First-principles data

PBEsol + harmonic transition-state theory on rescaled r2SCAN geometries and vibrations run on Al₂Cu [I4/mcm, no. 140], interstitial carbon (Cᵢ) diffusion, along the slowest direction, in the (001) plane (remark: not checked against measurements) finished: base-10 logarithm of the diffusivity D (m²/s) at 100 °C = -30.9, base-10 logarithm of the diffusivity D (m²/s) at 400 °C = -19.6, base-10 logarithm of the diffusivity D (m²/s) at 800 °C = -14.4, diffusion E_a (local Arrhenius slope, 400 °C) = 1.87 eV, log10 of the diffusion pre-exponential factor D_0 (m²/s) at 400 °C = -5.6
r2SCAN + harmonic transition-state theory run on TaN [P6̄2m, no. 189], interstitial oxygen (Oᵢ) diffusion, O kicks out N and occupies its site en route, parallel to [001], the direction of fastest transport (remark: not checked against measurements; a lower path may have been missed) finished: base-10 logarithm of the diffusivity D (m²/s) at 100 °C = -72.4, base-10 logarithm of the diffusivity D (m²/s) at 400 °C = -42.5, base-10 logarithm of the diffusivity D (m²/s) at 800 °C = -28.6, diffusion E_a (local Arrhenius slope, 400 °C) = 4.98 eV, log10 of the diffusion pre-exponential factor D_0 (m²/s) at 400 °C = -5.2
RPBE + harmonic transition-state theory on rescaled r2SCAN geometries and vibrations run on NiSi [Pnma, no. 62], interstitial chlorine (Clᵢ) diffusion, at rest Cl takes a site of Si and pushes that atom out, in the slowest direction, along [100] (remark: not checked against measurements; the small cell strains the interstitial, raising its energy; the small cell strains the saddle, raising its energy; one saddle of the network is mostly a move of host atoms, with an assumed prefactor; an unconverged hop may be higher; a lower path may have been missed; most of the impurity would be trapped at vacancies, so a measured diffusivity would be lower; reaching this path from the most stable site may cost more) finished: base-10 logarithm of the diffusivity D (m²/s) at 100 °C = -26.6, base-10 logarithm of the diffusivity D (m²/s) at 400 °C = -17.9, base-10 logarithm of the diffusivity D (m²/s) at 800 °C = -13.8, diffusion E_a (local Arrhenius slope, 400 °C) = 1.45 eV, log10 of the diffusion pre-exponential factor D_0 (m²/s) at 400 °C = -7.0
RPBE + harmonic transition-state theory on rescaled r2SCAN geometries and vibrations run on Zr [P6₃/mmc, no. 194], interstitial oxygen (Oᵢ) diffusion, near-isotropic diffusion, value for the slowest direction (remark: the same calculation in r2SCAN missed its lab check on diffusivities) finished: base-10 logarithm of the diffusivity D (m²/s) at 100 °C = -29.5, base-10 logarithm of the diffusivity D (m²/s) at 400 °C = -19.1, base-10 logarithm of the diffusivity D (m²/s) at 800 °C = -14.3, diffusion E_a (local Arrhenius slope, 400 °C) = 1.73 eV, log10 of the diffusion pre-exponential factor D_0 (m²/s) at 400 °C = -6.1
RPBE + harmonic transition-state theory on rescaled r2SCAN geometries and vibrations run on excess fluorine atom in a-MoN, without quantum tunnelling, averaged across cells (remark: not checked against measurements; a most stable site has a host atom moved to another place, and a lower one may have been missed; for H in metallic glasses such barriers are mostly above the measured ones; a learned potential made the glass; may be off by several orders of magnitude) finished: decimal logarithm of diffusivity D in m²·s⁻¹ at T = 25 °C = -50.8, decimal logarithm of diffusivity D in m²·s⁻¹ at T = 100 °C = -42.0, decimal logarithm of diffusivity D in m²·s⁻¹ at T = 400 °C = -26.3
r2SCAN+rVV10 + harmonic transition-state theory on rescaled r2SCAN geometries and vibrations run on TiSi2 [Cmcm], H migration by the interstitial mechanism, no tunneling, in the slowest direction, along [010] (remark: not checked against measurements; most of the impurity would be trapped at vacancies, so a measured diffusivity would be lower) finished: base-10 logarithm of the diffusivity D (m²/s) at 100 °C = -16.1, base-10 logarithm of the diffusivity D (m²/s) at 400 °C = -11.2, base-10 logarithm of the diffusivity D (m²/s) at 800 °C = -9.0, diffusion E_a (local Arrhenius slope, 400 °C) = 0.80 eV, log10 of the diffusion pre-exponential factor D_0 (m²/s) at 400 °C = -5.2
RPBE + harmonic transition-state theory on rescaled r2SCAN geometries and vibrations run on AlV₂C [P6₃/mmc, no. 194], interstitial hydrogen (Hᵢ) diffusion, ∥ [001], direction of lowest diffusivity, no quantum tunneling (remark: not checked against measurements) finished: base-10 logarithm of the diffusivity D (m²/s) at 100 °C = -33.8, base-10 logarithm of the diffusivity D (m²/s) at 400 °C = -20.9, base-10 logarithm of the diffusivity D (m²/s) at 800 °C = -15.0, diffusion E_a (local Arrhenius slope, 400 °C) = 2.13 eV, log10 of the diffusion pre-exponential factor D_0 (m²/s) at 400 °C = -5.0
RPBE + harmonic transition-state theory on rescaled r2SCAN geometries and vibrations run on Rh [Fm3̄m, no. 225], interstitial sulfur (Sᵢ) diffusion (remark: not checked against measurements; the small cell strains the saddle, raising its energy; most of the impurity would be trapped at vacancies, so a measured diffusivity would be lower) finished: base-10 logarithm of the diffusivity D (m²/s) at 100 °C = -30.2, base-10 logarithm of the diffusivity D (m²/s) at 400 °C = -19.5, base-10 logarithm of the diffusivity D (m²/s) at 800 °C = -14.5, diffusion E_a (local Arrhenius slope, 400 °C) = 1.78 eV, log10 of the diffusion pre-exponential factor D_0 (m²/s) at 400 °C = -6.2
r2SCAN + harmonic transition-state theory run on NbAl3 [I4/mmm], H migration by the interstitial mechanism, no tunneling, in the slowest direction, along [001] (remark: not checked against measurements) finished: base-10 logarithm of the diffusivity D (m²/s) at 100 °C = -19.0, base-10 logarithm of the diffusivity D (m²/s) at 400 °C = -12.8, base-10 logarithm of the diffusivity D (m²/s) at 800 °C = -9.9, diffusion E_a (local Arrhenius slope, 400 °C) = 1.04 eV, log10 of the diffusion pre-exponential factor D_0 (m²/s) at 400 °C = -5.0
r2SCAN+rVV10 + harmonic transition-state theory on rescaled r2SCAN geometries and vibrations run on AlMo₃ [Pm3̄n, no. 223], interstitial hydrogen (Hᵢ) diffusion, tunneling neglected (remark: not checked against measurements) finished: base-10 logarithm of the diffusivity D (m²/s) at 100 °C = -11.3, base-10 logarithm of the diffusivity D (m²/s) at 400 °C = -9.3, base-10 logarithm of the diffusivity D (m²/s) at 800 °C = -8.4, diffusion E_a (local Arrhenius slope, 400 °C) = 0.33 eV, log10 of the diffusion pre-exponential factor D_0 (m²/s) at 400 °C = -6.8
PBEsol + harmonic transition-state theory on rescaled r2SCAN geometries and vibrations run on Ni2Si [Pnma], O migration by the interstitial mechanism, in the slowest direction, along [001] (remark: not checked against measurements) finished: base-10 logarithm of the diffusivity D (m²/s) at 100 °C = -23.7, base-10 logarithm of the diffusivity D (m²/s) at 400 °C = -16.2, base-10 logarithm of the diffusivity D (m²/s) at 800 °C = -12.7, diffusion E_a (local Arrhenius slope, 400 °C) = 1.26 eV, log10 of the diffusion pre-exponential factor D_0 (m²/s) at 400 °C = -6.7
PBEsol + harmonic transition-state theory on rescaled r2SCAN geometries and vibrations run on AlOs [Pm3̄m, no. 221], interstitial nitrogen (Nᵢ) diffusion (remark: not checked against measurements) finished: base-10 logarithm of the diffusivity D (m²/s) at 100 °C = -28.9, base-10 logarithm of the diffusivity D (m²/s) at 400 °C = -18.7, base-10 logarithm of the diffusivity D (m²/s) at 800 °C = -13.9, diffusion E_a (local Arrhenius slope, 400 °C) = 1.70 eV, log10 of the diffusion pre-exponential factor D_0 (m²/s) at 400 °C = -5.9
RPBE + harmonic transition-state theory on rescaled r2SCAN geometries and vibrations run on W [Pm3̄n, no. 223], interstitial oxygen (Oᵢ) diffusion (remark: the same calculation in r2SCAN missed its lab check on diffusivities) finished: base-10 logarithm of the diffusivity D (m²/s) at 100 °C = -21.2, base-10 logarithm of the diffusivity D (m²/s) at 400 °C = -14.6, base-10 logarithm of the diffusivity D (m²/s) at 800 °C = -11.5, diffusion E_a (local Arrhenius slope, 400 °C) = 1.10 eV, log10 of the diffusion pre-exponential factor D_0 (m²/s) at 400 °C = -6.4
r2SCAN + harmonic transition-state theory run on Ru [P63/mmc], H migration by the interstitial mechanism, no tunneling, in the fastest direction, along [001] (remark: this method missed its lab check on activation energies) finished: base-10 logarithm of the diffusivity D (m²/s) at 100 °C = -13.9, base-10 logarithm of the diffusivity D (m²/s) at 400 °C = -10.5, base-10 logarithm of the diffusivity D (m²/s) at 800 °C = -8.9, diffusion E_a (local Arrhenius slope, 400 °C) = 0.57 eV, log10 of the diffusion pre-exponential factor D_0 (m²/s) at 400 °C = -6.2
r2SCAN + harmonic transition-state theory run on excess carbon atom in a-Ta₃₆Si₁₄N₅₀, without quantum tunnelling, averaged across cells (remark: not checked against measurements; the glass itself settled at a site, which makes this unsure; mostly host atoms move at a saddle, so the prefactor is poor; for H in metallic glasses such barriers are mostly above the measured ones; a learned potential made the glass; may be off by several orders of magnitude) finished: decimal logarithm of diffusivity D in m²·s⁻¹ at T = 25 °C = -55.4, decimal logarithm of diffusivity D in m²·s⁻¹ at T = 100 °C = -45.6, decimal logarithm of diffusivity D in m²·s⁻¹ at T = 400 °C = -28.2
r2SCAN + harmonic transition-state theory run on AlIr [Pm3̄m, no. 221], interstitial chlorine (Clᵢ) diffusion (remark: not checked against measurements; the real crystal is probably full of vacancies, unlike this ideal one; the small cell strains the interstitial, raising its energy; the small cell strains the saddle, raising its energy; most of the impurity would be trapped at vacancies, so a measured diffusivity would be lower) finished: base-10 logarithm of the diffusivity D (m²/s) at 100 °C = -15.3, base-10 logarithm of the diffusivity D (m²/s) at 400 °C = -11.5, base-10 logarithm of the diffusivity D (m²/s) at 800 °C = -9.8, diffusion E_a (local Arrhenius slope, 400 °C) = 0.62 eV, log10 of the diffusion pre-exponential factor D_0 (m²/s) at 400 °C = -6.8